First-principles data

monolayer SnSe<sub>2</sub> supported on graphite
functional: r2SCAN+rVV10 with HSE06 band edges
remark: this method failed a lab check: a barrier's change between two contacts, against spectra
n-SBH: 0.208 eV
p-SBH: 1.227 eV

ScIn3 on SiGe(110)
functional: r²SCAN
specific interfacial energy: 0.59 J/m²

junction between KNbO<sub>3</sub> and LaGa<sub>x</sub>Sc<sub>1−x</sub>O<sub>3</sub> (x = 0.5) on a (001) SrTiO<sub>3</sub> substrate
functional: a dielectric-dependent hybrid + SOC
VBM of KNbO<sub>3</sub> relative to LaGa<sub>0.5</sub>Sc<sub>0.5</sub>O<sub>3</sub>: -0.017 eV
calculated energy gap of KNbO<sub>3</sub>: 2.983 eV
calculated energy gap of LaGa<sub>0.5</sub>Sc<sub>0.5</sub>O<sub>3</sub>: 6.711 eV

Pm-3n V3Sn(100) on R-3c Ga2O3(10-11)
functional: r2SCAN+rVV10 with HSE06 band edges
remark: this method failed a lab check: a barrier's change between two metals on one substrate
n-SBH: 0.24 eV
p-SBH: 4.40 eV

P63/mmc GaS(0001) on I-42d AgAlSe2(103)
functional: r2SCAN+rVV10
work of interfacial separation: 0.19 J/m²
shortest interatomic distance across the interface: 2.78 Å
dipole-induced potential shift at the interface: -0.30 eV

Zr2Co on c-BN(001)
functional: r2SCAN with HSE06 band edges
remark: this method failed its lab check
n-SBH: 3.51 eV
p-SBH: 2.28 eV

orthorhombic SrV<sub>2</sub>O<sub>6</sub>(001)/cubic AlAs(110) heterojunction
functional: r2SCAN+rVV10 with HSE06 band edges
VBM of SrV<sub>2</sub>O<sub>6</sub> relative to AlAs: -3.70 eV
CBM of SrV<sub>2</sub>O<sub>6</sub> relative to AlAs: -1.47 eV

Fm-3m Fe3Si(111) on P63/mmc Sc2O2S(0001)
functional: r2SCAN+rVV10
remark: this method failed a lab check: work of separation
work of interfacial separation: 1.80 J/m²

tetragonal AgAlS<sub>2</sub>(101) on a tetragonal BaTiO<sub>3</sub>(100) substrate
functional: r2SCAN+rVV10
work of interfacial separation: 1.27 J/m²
shortest interatomic distance across the interface: 1.76 Å
dipole-induced potential shift at the interface: 1.67 eV

sulfur substitution for arsenic at the TiN(001)/In<sub>0.5</sub>Ga<sub>0.5</sub>As(001) interface, 1.44 × 10¹⁴ atoms per square centimeter
functional: HSE
remark: the Fermi level reaches a band edge; a coarse k-mesh; an idealized interface; the same calculation in r2SCAN failed its lab check on Si and Ge
n-SBH shift relative to the undoped interface: 0.21 eV

tetragonal TiAl<sub>3</sub>(101)/layered LiNbO<sub>2</sub>(0001) Schottky contact
functional: r2SCAN+rVV10 with HSE06 band edges
remark: this method failed a lab check: a barrier's change between two metals on one substrate
n-SBH: 2.18 eV
p-SBH: 0.18 eV

K2NiF4-type Ba<sub>2</sub>ZrS<sub>4</sub>(110)/rhombohedral RbSmO<sub>2</sub>(10-14) heterojunction
functional: r2SCAN+rVV10 with HSE06 band edges
remark: 4f levels left out
VBM of Ba<sub>2</sub>ZrS<sub>4</sub> relative to RbSmO<sub>2</sub>: 1.03 eV
CBM of Ba<sub>2</sub>ZrS<sub>4</sub> relative to RbSmO<sub>2</sub>: -2.49 eV